Sr3SnTe4 [Pmm2], +1% uniaxial strain along [001] by hybrid DFT (HSE06) → volume 37 Å³ per atom
Ga3In2 [R-3m] by hybrid DFT (HSE06) → volume 23 Å³ per atom